compound  symmetry  system  method  remark  electron affinity (semilocal DFT) [eV]  ionization potential (semilocal DFT) [eV]
monoclinic Ca2Mn3O8(31-1) slab  C2/m  -  DFT-r2SCAN  -  4.16  6.26
Sr3WO6  R-3  (11-20) surface  r2SCAN+rVV10  from the mean of two faces 0.7 eV apart; about 0.3 eV less on a face of like energy  1.13  4.81
barylite-1O (BaBe2Si2O7)  -  (010) facet  DFT-r2SCAN  about 0.6 eV less on a face of like energy  0.32  6.94
tetragonal ThOSe(001) slab  P4/nmm  -  r2SCAN+rVV10  -  5.03  6.20
monoclinic AgGaSeS(110) slab  Cc  -  r2SCAN+rVV10  -  4.52  5.73
β-LiAsSe2(010) slab  -  -  r2SCAN+rVV10  a learned potential puts a cut that couldn't be used 0.06 J/m² lower  4.49  5.11
rhombohedral ZnGaAsS(11-20) slab  R3m  -  r2SCAN+rVV10  -  3.97  5.34
rhombohedral Ac6IrO12(0001) slab  R-3  -  r2SCAN+rVV10  -  4.03  5.07